Relaxed structures from a DFT study of these cases:
- C on O's site with added F near the interface of amorphous HfO2 on amorphous InGaZnO4
- C on O's site near the interface of amorphous HfO2 on amorphous InGaZnO4

They can include metastable forms and reference structures, such as a clean host or a free molecule. Learned potentials proposed many of the starting structures, and made any amorphous part.

A periodic cell (CGa20Hf40In20O159Zn20, charge +3, net moment 1 μB), relaxed in r2SCAN:
260
Lattice="11 0 0 0 11 0 0 0 26.3517" pbc="T T T"
O 7.895 1.036 0.082
O 6.076 8.408 0.097
In 1.736 9.311 0.257
O 5.203 0.09 0.493
O 4.443 5.688 0.465
Ga 0.898 4.348 0.717
O 3.459 8.268 0.681
In 9.564 2.162 0.873
O 10.399 5.607 0.897
Zn 5.231 2.015 0.981
O 0.225 7.966 1.136
O 7.655 9.773 1.546
O 7.235 5.485 1.601
Zn 7.013 7.548 1.584
In 4.849 9.575 1.837
In 1.898 1.056 1.896
In 9.72 9.545 1.86
O 0.751 10.31 1.875
O 0.77 2.858 1.997
O 1.861 5.386 1.994
Zn 7.259 0.602 2.058
O 3.667 2.172 2.2
Ga 9.018 5.535 2.248
In 3.636 6.625 2.18
O 8.805 7.471 2.339
O 6.554 2.444 2.426
Ga 0.669 6.787 2.501
O 9.234 3.695 2.629
Zn 6.09 4.288 2.563
O 9.213 0.94 2.688
O 5.372 7.746 2.767
Zn 2.944 3.799 2.877
O 3.218 10.469 2.851
O 1.999 7.847 3.174
O 5.872 10.863 3.437
O 4.542 4.895 3.455
Ga 1.633 9.646 3.591
Zn 4.258 0.971 3.698
O 10.48 5.944 3.669
Zn 8.116 2.506 3.76
In 0.1 3.849 3.791
O 10.331 9.316 3.946
O 1.232 0.644 4.109
O 7.683 5.943 4.471
In 9.116 7.622 4.518
In 10.185 0.41 4.572
O 2 3.982 4.586
In 5.793 7.091 4.689
Ga 6.838 10.329 4.88
O 3.691 6.786 4.975
O 7.243 8.587 5.046
O 10.212 2.644 5.218
O 8.198 0.551 5.308
O 7.011 3.09 5.274
O 3.774 1.784 5.407
In 3.658 4.756 5.538
O 2.101 9.476 5.47
Ga 7.306 4.791 5.833
Zn 5.507 2.137 5.967
In 2.022 0.691 6.077
Ga 2.978 7.988 6.101
O 5.656 5.52 6.302
O 5.966 0.079 6.389
O 9.902 7.578 6.478
O 10.968 10.769 6.49
Zn 0.397 8.835 6.711
O 4.703 8.432 6.791
Ga 10.6 3.092 6.949
Ga 7.737 1.005 7.077
O 8.312 4.992 7.38
O 1.782 7.457 7.383
O 0.024 4.796 7.477
Ga 4.836 10.09 7.468
O 0.963 1.962 7.632
O 3.249 4.511 7.573
Ga 9.752 6.168 7.586
Zn 5.576 6.904 7.685
O 9.122 2.236 7.792
O 3.181 10.9 7.758
O 6.434 2.214 7.861
Zn 1.708 5.637 8.022
O 8.39 10.682 8.188
In 10.38 0.4 8.386
O 7.168 7.3 8.689
In 7.737 3.595 8.834
Zn 4.988 1.436 8.878
O 0.596 9.586 8.861
O 5.567 10.544 9.126
Zn 1.838 2.314 9.261
Ga 4.1 4.575 9.255
O 4.527 6.417 9.271
In 7.57 9.207 9.29
Ga 2.35 10.082 9.251
O 10.176 6.73 9.351
O 3.811 2.733 9.597
O 3.579 8.902 9.945
O 6.101 4.391 10.047
O 2.347 5.441 10.085
Ga 10.871 8.374 10.076
O 10.294 1.008 10.327
O 2.3 0.522 10.365
Ga 3.095 7.161 10.521
O 8.821 3.948 10.618
In 6.277 6.611 10.554
O 9.263 9.126 10.644
Ga 9.511 5.701 10.753
O 6.333 1.446 10.993
O 1.337 2.857 11.03
O 6.435 8.753 11.022
Ga 4.907 9.804 10.953
O 1.355 7.922 11.078
C 5.294 0.959 11.324
O 8.106 6.48 11.609
Zn 0.821 0.583 11.666
In 8.896 0.58 11.666
In 3.317 2.067 11.708
Ga 1.619 4.564 11.664
Zn 6.976 3.658 11.772
O 10.875 5.254 11.887
O 4.477 6.878 11.882
O 3.378 4.106 12.243
O 0.162 9.917 12.531
In 9.896 3.327 12.59
In 8.538 8.452 12.567
O 7.956 2.245 12.745
O 4.363 9.774 12.727
Ga 4.41 5.398 12.945
O 7.77 10.496 12.92
Ga 1.013 8.308 12.954
O 10.567 1.422 13.055
O 6.144 4.678 13.185
O 2.402 1.054 13.272
O 1.953 6.656 13.401
O 10.329 7.53 13.431
Zn 5.517 8.492 13.492
O 0.9 3.884 13.622
O 7.157 7.717 13.878
O 9.217 4.712 14.034
Zn 7.65 5.909 13.956
Zn 10.35 10.574 14.097
Hf 0.135 5.783 14.209
Zn 3.231 10.417 14.164
Hf 7.243 0.931 14.54
Hf 1.231 2.106 14.585
O 1.868 8.908 14.637
O 5.452 2.177 14.768
O 4.226 5.548 14.781
Hf 2.981 7.201 15.247
Hf 5.576 4.129 15.332
O 4.676 8.332 15.26
O 8.824 10.809 15.268
O 0.535 0.309 15.518
O 8.068 2.307 15.745
O 10.58 2.672 15.668
O 6.006 10.85 15.721
O 1.591 5.777 15.769
O 2.564 2.645 15.923
O 7.159 5.195 15.908
O 10.127 5.971 15.988
O 3.229 10.874 16.047
Hf 9.166 4.163 16.186
Hf 4.547 1.334 16.534
Hf 9.735 1.06 16.554
Hf 5.882 9.007 16.781
Hf 1.343 9.786 16.762
O 7.605 8.079 16.882
O 4.914 3.583 17.052
O 2.451 7.895 17.109
O 10.862 8.247 17.107
O 0.066 4.207 17.532
Hf 0.626 6.388 17.461
Hf 1.963 3.365 17.745
O 5.177 7.342 17.793
O 10.534 10.614 17.787
O 5.886 1.331 18.037
O 8.494 4.601 17.972
Hf 6.978 6.132 17.992
Hf 9.123 8.774 18.124
O 3.455 2.035 18.337
O 9.347 1.971 18.291
O 2.263 10.241 18.397
O 5.157 9.812 18.543
O 8.039 10.439 18.488
O 2.217 5.218 18.594
O 1.026 2.093 18.911
Hf 3.605 8.411 19.007
Hf 5.287 3.082 19.131
O 5.988 4.992 19.204
O 8.233 7.177 19.167
Hf 10.005 3.723 19.276
O 10.645 6.026 19.293
Hf 9.748 0.4 19.66
O 1.672 7.765 19.671
Hf 6.368 0.179 19.765
Hf 2.609 0.758 19.78
O 10.039 9.018 19.942
O 6.906 2.377 20.162
O 4.626 1.212 20.424
Hf 1.439 5.801 20.424
O 8.734 4.686 20.512
O 4.275 7.397 20.586
O 3.098 9.837 20.617
O 0.592 0.14 20.661
O 9.759 2.174 20.762
O 4.288 3.817 20.783
O 0.507 4.054 20.777
O 8.175 0.098 20.907
Hf 9.296 6.587 20.91
Hf 0.816 9.094 21.058
O 2.352 1.984 21.44
O 6.034 9.851 21.448
Hf 7.593 3.48 21.686
Hf 4.627 5.664 21.71
O 0.177 7.016 21.737
O 7.974 7.782 21.832
Hf 0.451 2.226 21.872
O 6.552 5.202 22.135
O 2.538 5.887 22.079
Hf 4.191 2.3 22.342
Hf 4.223 9.215 22.283
Hf 7.964 9.726 22.391
O 2.119 8.661 22.609
O 10.122 9.521 22.581
O 4.077 0.189 22.857
O 6.212 2.413 22.885
O 8.978 5.597 22.851
O 5.096 7.358 23.085
O 8.751 2.86 23.238
O 4.176 4.258 23.247
O 0.647 0.798 23.465
O 0.455 3.375 23.529
Hf 7.276 6.694 23.514
Hf 1.549 6.965 23.513
O 8.544 0.082 24.022
O 7.288 8.717 24.1
O 3.308 2.084 24.319
Hf 9.745 4.368 24.317
Hf 10.437 10.406 24.379
O 3.991 9.24 24.519
O 6.149 0.282 24.583
Hf 7.347 1.964 24.572
O 0.101 6.002 24.604
O 5.904 5.805 24.837
O 2.972 6.337 24.752
Hf 4.153 0.216 24.893
O 0.637 8.606 24.902
Hf 1.245 2.048 25.011
Hf 4.054 4.322 25.225
O 8.491 6.33 25.25
Hf 4.618 7.407 25.317
O 8.302 3.559 25.606
O 5.614 3.043 25.734
Hf 7.31 10.001 25.781
O 10.821 0.8 25.934
O 10.791 3.342 25.924
Hf 10.163 7.248 25.875
O 9.326 9.232 25.915
O 2.308 3.669 26.047
O 2.404 0.361 26.133
Zn 7.006 4.897 26.137

A periodic cell (CGa20Hf40In20O159Zn20, charge +3, net moment 1 μB), relaxed in r2SCAN:
260
Lattice="11 0 0 0 11 0 0 0 26.3517" pbc="T T T"
O 7.85 1.079 0.085
O 6.036 8.445 0.092
In 1.696 9.354 0.232
O 4.404 5.708 0.442
O 5.183 0.112 0.478
O 3.42 8.311 0.649
Ga 0.861 4.38 0.687
Zn 5.198 2.037 0.945
In 9.534 2.184 0.861
O 10.371 5.639 0.882
O 0.187 7.994 1.132
O 7.63 9.801 1.548
O 7.198 5.509 1.592
Zn 6.975 7.567 1.561
In 4.827 9.601 1.824
In 1.87 1.085 1.886
In 9.689 9.541 1.868
O 0.723 10.332 1.875
O 0.725 2.875 1.964
O 1.828 5.413 1.965
Zn 7.223 0.618 2.079
In 3.599 6.666 2.126
O 3.639 2.21 2.18
Ga 8.989 5.558 2.222
O 6.496 2.46 2.415
O 8.752 7.482 2.355
Zn 6.043 4.302 2.522
Ga 0.638 6.809 2.494
O 9.201 3.722 2.6
O 9.159 0.987 2.72
O 5.334 7.766 2.749
Zn 2.917 3.849 2.817
O 3.207 10.518 2.825
O 1.984 7.863 3.151
O 4.521 4.95 3.437
O 5.855 10.878 3.477
Ga 1.647 9.668 3.569
Zn 4.258 1.026 3.681
Zn 8.085 2.538 3.722
O 10.453 5.959 3.658
In 0.06 3.853 3.769
O 10.279 9.311 3.953
O 1.201 0.652 4.105
O 1.97 3.987 4.528
O 7.652 5.89 4.502
In 9.063 7.609 4.526
In 10.154 0.406 4.581
In 5.766 7.006 4.635
Ga 6.796 10.288 4.917
O 3.683 6.81 5.012
O 7.169 8.534 5.056
O 10.191 2.637 5.202
O 7.008 3.011 5.274
O 8.201 0.43 5.394
O 3.776 1.807 5.416
O 2.137 9.505 5.427
In 3.611 4.756 5.494
Ga 7.259 4.712 5.852
Zn 5.515 2.079 6.015
In 2.023 0.68 6.058
Ga 3.006 8.043 6.123
O 5.599 5.434 6.301
O 5.956 0.038 6.464
O 9.816 7.587 6.504
O 10.96 10.742 6.503
Zn 0.35 8.825 6.676
Ga 10.591 3.084 6.93
O 4.7 8.403 6.923
Ga 7.741 0.937 7.13
O 1.737 7.537 7.348
O 10.908 4.817 7.43
O 8.263 4.898 7.39
O 3.032 4.556 7.486
O 0.967 1.96 7.61
Ga 9.597 6.178 7.609
Ga 4.813 10.086 7.554
Zn 5.61 6.829 7.686
O 3.126 10.841 7.729
O 9.168 2.154 7.791
O 6.5 2.191 7.912
Zn 1.533 5.728 7.885
O 8.371 10.678 8.347
In 10.403 0.384 8.405
O 7.285 7.135 8.637
In 7.892 3.511 8.93
O 0.597 9.584 8.91
Zn 5.069 1.501 8.97
Ga 3.813 4.595 9.149
Ga 2.364 10.034 9.24
O 5.437 10.617 9.242
Zn 1.817 2.237 9.257
O 4.64 6.233 9.298
O 10.232 6.749 9.334
In 7.724 9.013 9.269
O 3.813 2.777 9.534
O 3.587 8.78 9.84
O 2.295 5.468 10.056
Ga 10.932 8.353 10.118
O 6.429 4.265 10.233
O 2.377 0.482 10.362
O 10.38 0.964 10.373
O 9.273 3.867 10.478
In 6.391 6.418 10.567
Ga 3.118 7.114 10.564
Ga 9.669 5.651 10.737
O 9.314 9.09 10.709
Ga 4.951 9.642 10.842
O 6.476 8.608 10.903
O 1.394 2.822 11.024
O 1.41 7.925 11.138
O 6.166 0.587 11.451
O 8.246 6.401 11.604
In 8.987 0.395 11.661
Zn 0.912 0.536 11.71
C 5.609 1.611 11.686
In 3.38 2.047 11.657
Ga 1.672 4.525 11.684
Zn 6.761 3.355 11.926
O 0.006 5.314 11.937
O 4.522 6.848 11.883
O 3.454 4.111 12.155
In 9.959 3.257 12.476
In 8.627 8.346 12.645
O 4.418 9.749 12.586
O 0.189 9.906 12.568
O 8.072 2.115 12.696
Ga 4.443 5.371 12.965
Ga 1.048 8.293 13.006
O 8.033 10.387 13.104
O 2.536 0.979 13.234
O 10.709 1.441 13.153
O 6.156 4.633 13.225
Zn 5.5 8.379 13.382
O 2.011 6.644 13.467
O 10.396 7.494 13.491
O 1.061 3.853 13.578
Zn 7.752 5.791 13.831
O 7.131 7.588 13.788
O 9.358 4.601 14.003
Zn 3.324 10.311 14.12
Zn 10.408 10.595 14.145
Hf 0.198 5.707 14.207
Hf 1.403 2.094 14.519
Hf 7.446 0.891 14.644
O 1.888 8.891 14.664
O 4.243 5.542 14.792
O 5.662 2.24 14.987
O 4.658 8.318 15.167
Hf 2.99 7.144 15.291
Hf 5.651 4.215 15.416
O 8.992 10.839 15.443
O 0.689 0.315 15.532
O 8.414 2.326 15.694
O 6.123 10.822 15.704
O 2.862 2.637 15.798
O 7.314 5.202 15.754
O 1.612 5.658 15.836
O 0.046 2.783 15.906
O 10.149 5.997 15.954
O 3.376 10.769 16.004
Hf 9.175 4.232 16.243
Hf 4.543 1.286 16.508
Hf 9.991 1.157 16.624
Hf 5.819 9.005 16.731
Hf 1.307 9.728 16.752
O 7.518 8.073 16.888
O 2.395 7.878 17.111
O 10.806 8.259 17.112
O 5.31 4.168 17.313
Hf 1.779 3.364 17.495
Hf 0.578 6.405 17.48
O 10.882 4.317 17.652
O 5.061 7.353 17.777
O 10.521 10.6 17.832
O 5.851 1.43 18.017
O 8.297 4.582 17.991
Hf 6.768 6.086 18.124
Hf 9.034 8.758 18.125
O 3.461 2.253 18.231
O 9.318 1.984 18.309
O 2.289 10.272 18.325
O 2.109 5.148 18.549
O 5.135 9.863 18.491
O 1.02 1.979 18.637
O 7.989 10.419 18.551
Hf 3.559 8.48 19
Hf 5.21 3.182 19.156
O 8.112 7.176 19.165
Hf 9.845 3.779 19.337
O 10.581 6.107 19.322
O 5.846 5.257 19.65
O 1.658 7.764 19.648
Hf 6.319 0.231 19.738
Hf 9.672 0.41 19.663
Hf 2.564 0.837 19.679
O 9.975 8.921 19.964
O 6.846 2.475 20.145
O 4.557 1.268 20.347
Hf 1.392 5.766 20.391
O 0.527 0.154 20.602
O 8.648 4.779 20.562
O 4.278 7.564 20.61
O 3.01 9.908 20.583
O 0.446 4.027 20.724
O 9.707 2.192 20.763
O 4.155 3.827 20.778
O 8.105 0.172 20.922
Hf 9.257 6.707 20.913
Hf 0.798 9.11 21.024
O 2.274 1.99 21.369
O 5.977 9.925 21.422
Hf 4.675 5.71 21.575
Hf 7.511 3.53 21.714
O 0.172 7.029 21.737
O 7.885 7.847 21.829
Hf 0.392 2.225 21.876
O 2.557 5.944 21.992
Hf 4.181 9.235 22.239
Hf 4.118 2.338 22.318
O 6.519 5.213 22.259
Hf 7.892 9.789 22.396
O 2.079 8.695 22.586
O 10.054 9.563 22.566
O 4.025 0.23 22.825
O 6.149 2.417 22.865
O 8.973 5.702 22.864
O 5.078 7.404 23.064
O 8.696 2.919 23.233
O 4.153 4.293 23.201
O 0.609 0.819 23.456
O 0.411 3.405 23.506
Hf 7.247 6.748 23.527
Hf 1.539 6.975 23.456
O 8.505 0.135 24.027
O 7.249 8.774 24.111
O 3.251 2.123 24.285
Hf 9.707 4.421 24.305
Hf 10.39 10.43 24.367
O 3.952 9.277 24.486
O 6.109 0.315 24.569
Hf 7.294 2.008 24.571
O 0.1 6.029 24.595
O 2.957 6.354 24.713
O 5.875 5.861 24.845
Hf 4.114 0.248 24.853
O 0.606 8.641 24.881
Hf 1.204 2.08 25.001
Hf 4.015 4.363 25.17
O 8.468 6.37 25.263
Hf 4.582 7.449 25.282
O 8.265 3.601 25.599
O 5.575 3.068 25.698
Hf 7.272 10.045 25.786
O 10.786 0.827 25.928
O 10.749 3.373 25.902
Hf 10.151 7.283 25.851
O 9.294 9.264 25.911
O 2.27 3.704 26.015
O 2.374 0.402 26.116
Zn 6.968 4.934 26.125

A periodic cell (CGa20Hf40In20O159Zn20, charge +4), relaxed in r2SCAN:
260
Lattice="11 0 0 0 11 0 0 0 26.3517" pbc="T T T"
O 7.792 1.055 0.104
O 5.972 8.421 0.133
In 1.645 9.351 0.262
O 5.138 0.092 0.504
O 4.346 5.695 0.459
O 3.37 8.306 0.684
Ga 0.804 4.355 0.75
In 9.47 2.157 0.897
O 10.321 5.629 0.924
Zn 5.165 2.019 0.978
O 0.157 7.984 1.178
O 7.16 5.515 1.648
Zn 6.954 7.586 1.611
O 7.599 9.778 1.575
In 1.875 1.078 1.943
In 9.669 9.533 1.923
In 4.801 9.586 1.86
O 0.723 10.318 1.936
O 0.725 2.86 2.024
O 1.789 5.389 2.034
Zn 7.196 0.59 2.116
In 3.572 6.651 2.143
O 3.636 2.223 2.244
Ga 8.951 5.564 2.301
O 6.506 2.448 2.384
O 8.732 7.487 2.409
Ga 0.63 6.821 2.55
O 9.218 3.728 2.624
Zn 6.037 4.267 2.595
O 9.146 0.964 2.758
O 5.295 7.756 2.792
Zn 2.936 3.858 2.923
O 3.222 10.517 2.891
O 2.004 7.84 3.216
O 4.545 4.99 3.519
O 5.881 10.865 3.533
Ga 1.675 9.649 3.63
Zn 4.3 1.033 3.725
Zn 8.108 2.533 3.704
O 10.452 5.978 3.725
In 0.093 3.883 3.804
O 10.286 9.303 4.008
O 1.238 0.627 4.152
O 7.708 5.879 4.518
In 10.198 0.413 4.626
O 2 4.002 4.633
In 5.776 6.91 4.622
In 9.072 7.626 4.603
Ga 6.828 10.26 4.968
O 7.154 8.489 5.125
O 10.233 2.646 5.217
O 7.012 3.031 5.185
O 3.74 6.768 5.239
O 3.825 1.842 5.448
O 8.297 0.318 5.491
O 2.148 9.467 5.513
In 3.655 4.697 5.646
Ga 7.36 4.675 5.87
In 2.086 0.693 6.086
Zn 5.57 2.096 6.08
Ga 3.088 8.072 6.283
O 5.703 5.383 6.371
O 6.056 0.082 6.485
O 9.827 7.675 6.644
O 0.024 10.779 6.567
Zn 0.453 8.855 6.735
Ga 10.656 3.137 6.925
O 4.762 8.544 7.028
Ga 7.862 0.944 7.181
O 8.544 4.763 7.293
O 0.18 4.835 7.41
O 1.822 7.524 7.509
O 1.088 2.037 7.614
Ga 9.82 6.108 7.584
Zn 5.709 6.926 7.604
Ga 4.893 10.257 7.61
O 3.24 4.383 7.733
O 9.312 2.122 7.813
O 6.614 2.265 7.783
O 3.184 10.929 7.785
Zn 1.794 5.708 8.121
In 10.66 0.533 8.469
O 7.458 6.957 8.511
O 8.469 10.753 8.593
Zn 2.283 2.773 8.887
In 7.95 3.494 8.931
In 8.201 8.744 8.924
O 0.768 9.67 8.934
O 4.731 6.477 9.227
Ga 4.346 4.626 9.312
O 10.429 6.74 9.317
Ga 2.52 10.152 9.323
O 5.595 10.778 9.251
Zn 5.64 1.685 9.39
O 4.086 2.758 9.682
O 6.25 4.469 9.998
O 3.755 8.915 9.957
O 2.593 5.484 10.104
Ga 0.21 8.314 10.053
O 9.409 3.979 10.308
O 10.355 1.053 10.477
O 7.314 2.019 10.493
In 6.528 6.558 10.54
Ga 3.336 7.174 10.529
O 9.555 9.062 10.535
O 2.34 0.369 10.627
Ga 5.297 9.616 10.637
O 6.849 8.71 10.66
In 8.456 0.283 10.838
O 1.591 2.955 10.807
Ga 9.855 5.694 10.764
O 1.617 7.916 11.157
O 8.395 6.436 11.535
Zn 0.767 0.187 11.671
In 3.375 1.904 11.658
In 10.607 2.963 11.705
Zn 6.562 3.397 11.703
Ga 2.014 4.581 11.702
O 0.225 5.159 11.847
O 4.733 6.917 11.828
C 5.284 0.835 12.2
O 3.758 4.075 12.185
O 5.281 10.53 12.284
In 9.018 8.462 12.532
O 0.165 9.659 12.658
O 6.213 1.46 12.78
O 8.334 10.664 12.805
Ga 4.502 5.54 13.018
O 10.92 1.45 13.077
O 6.29 4.619 13.136
Ga 1.216 8.136 13.093
O 10.582 7.243 13.356
O 2.738 0.818 13.494
O 1.369 3.752 13.485
O 2.242 6.546 13.482
Zn 8.016 5.732 13.613
O 7.614 7.62 13.73
O 9.481 4.432 13.873
Zn 10.317 10.744 13.968
Hf 0.321 5.487 14.115
Zn 6.151 8.585 14.111
Hf 7.396 0.731 14.545
Hf 1.426 2.007 14.496
Zn 3.289 10.219 14.517
O 4.42 8.535 14.761
O 4.431 5.604 14.861
O 1.81 8.795 14.871
O 5.731 2.074 15.117
Hf 5.774 4.12 15.28
O 6.422 10.245 15.262
O 9.031 10.798 15.362
O 0.69 0.248 15.589
O 8.386 2.257 15.566
Hf 3.058 7.116 15.571
O 7.346 5.19 15.721
O 0.001 2.76 15.813
O 10.168 5.897 15.801
O 2.759 2.621 15.889
O 1.64 5.571 15.86
Hf 9.213 4.136 16.064
O 3.993 10.754 16.271
Hf 9.948 1.144 16.578
Hf 4.46 1.622 16.663
Hf 0.89 9.57 16.83
Hf 5.461 9.251 16.872
O 5.168 3.819 17.095
O 7.093 8.012 17.073
O 10.398 8.136 17.132
O 1.922 7.779 17.233
O 4.335 7.639 17.251
Hf 0.374 6.333 17.425
Hf 1.7 3.396 17.509
O 10.795 4.258 17.607
O 10.297 10.544 17.824
O 8.332 4.539 17.889
Hf 6.968 5.999 17.939
O 5.748 1.35 18.113
Hf 8.759 8.764 18.188
O 2.098 10.248 18.232
O 9.208 1.938 18.27
O 3.346 2.361 18.381
O 0.898 1.947 18.571
O 1.978 5.172 18.585
O 7.753 10.445 18.589
O 5.004 9.754 18.76
Hf 3.237 8.499 19.032
Hf 5.168 3.247 19.187
O 5.763 5.245 19.248
O 8.078 7.098 19.178
Hf 9.763 3.711 19.308
O 10.467 6.055 19.328
Hf 9.498 0.387 19.672
Hf 2.41 0.839 19.681
O 1.431 7.816 19.786
Hf 6.159 0.21 19.872
O 9.775 9.045 19.971
O 6.745 2.516 20.219
O 4.433 1.273 20.419
Hf 1.248 5.775 20.4
O 8.51 4.71 20.483
O 0.388 0.183 20.605
O 4.069 7.499 20.561
O 2.839 9.944 20.594
O 0.32 4.008 20.736
O 9.592 2.168 20.76
O 4.139 3.9 20.8
Hf 9.139 6.587 20.942
O 7.971 0.163 20.99
Hf 0.57 9.148 21.128
O 2.156 2.02 21.355
O 5.864 9.878 21.533
Hf 4.464 5.766 21.684
Hf 7.432 3.561 21.789
O 10.985 6.998 21.793
Hf 0.269 2.205 21.894
O 7.841 7.803 21.868
O 2.376 5.917 22.049
O 6.372 5.268 22.156
Hf 4.011 2.353 22.321
Hf 4.018 9.261 22.271
Hf 7.795 9.751 22.446
O 1.94 8.692 22.616
O 9.983 9.541 22.604
O 8.784 5.52 22.849
O 3.903 0.235 22.852
O 6.035 2.458 22.913
O 4.922 7.405 23.079
O 4.014 4.313 23.238
O 8.606 2.844 23.292
O 0.521 0.796 23.481
O 0.305 3.374 23.54
Hf 7.139 6.712 23.535
Hf 1.409 6.971 23.506
O 8.42 0.058 24.072
O 7.13 8.722 24.139
O 3.156 2.122 24.297
Hf 9.611 4.372 24.36
Hf 10.311 10.407 24.425
O 3.851 9.288 24.516
O 6.034 0.291 24.58
Hf 7.182 2.005 24.619
O 10.969 6.007 24.607
O 5.778 5.837 24.843
O 2.849 6.38 24.761
Hf 4.042 0.262 24.882
O 0.525 8.614 24.933
Hf 1.125 2.064 25.024
Hf 3.933 4.347 25.209
O 8.39 6.356 25.254
Hf 4.493 7.455 25.307
O 8.157 3.602 25.643
O 5.473 3.023 25.703
Hf 7.204 10.023 25.811
Hf 10.074 7.256 25.91
O 9.219 9.223 25.946
O 10.722 0.789 25.962
O 10.673 3.346 25.958
O 2.186 3.7 26.038
O 2.322 0.409 26.161
Zn 6.911 4.994 26.169
